First-principles data

PBE predicts that the (110) surface of NaNO2 in Imm2 (8.9 Å film) has a CBM depth below vacuum of 3.22 eV.
PW91 gives the AlIn2P3(100) surface in I-4m2 (6.1 Å film) an E_vac − E_VBM of 5.18 eV.
PBEsol predicts that the NiPd2Co(110) surface in Pmm2 (6.4 Å film) has a vacuum work function of 5.17 eV.
PBE predicts that the CSi3(11-20) surface in P3m1 (3.4 Å film) has a mean distance to the closest neighbouring atom of 1.911 Å, a film thickness t from the outermost nuclear positions of 2.722 Å and a shortest interatomic contact of 1.770 Å.
HSE06@PBE gives Hf2Ge3SiN8 in R-3m a calculated energy gap of 3.16 eV.
revTPSS gives a neutral Ta vacancy in TaVN2 in P-6m2 (36-atom cell, from the pure elements) (remark: doubtful: it includes the strain energy of another functional's geometry) an E_form of 3.53 eV.
LDA predicts that ZrS (zirconium monosulfide) in P6_3/mmc (remark: doubtful: it includes the strain energy of another functional's geometry) has a ΔEf of -1.90 eV per atom.
SCC-DFTB (tight binding) gives hcp silver in P6_3/mmc a near-Fermi-level density of states (DOS, window half-width ≈ 0.2 eV) of 0.354 states/eV per atom and a Fermi-surface average of vF of 11.11 10⁵ m/s.